{"formula": "orthorhombic BaSi6N8", "sg": "Imm2", "xc": "DFT-r2SCAN", "refractive index na (E ∥ a)": 2.083, "refractive index for polarisation parallel to the b-axis": 2.107, "refractive index nc (E ∥ c)": 2.133}
{"formula": "triclinic ordered Ba0.75Sr0.25Si2O2N2", "sg": "P1", "xc": "DFT-r2SCAN", "refractive index for light polarized at θ = 6° from z and φ = 68° from x": 1.824, "refractive index for light polarized at θ = 85° from z and φ = −94° from x": 1.862, "refractive index for light polarized at θ = 88° from z and φ = 176° from x": 1.883}
{"formula": "monoclinic ordered CuAlTe1.5S0.5", "sg": "C2", "xc": "DFT-r2SCAN", "refractive index for light polarized at θ = 75° from z and φ = 0° from x": 2.846, "refractive index for light polarized at θ = 15° from z and φ = 180° from x": 2.856}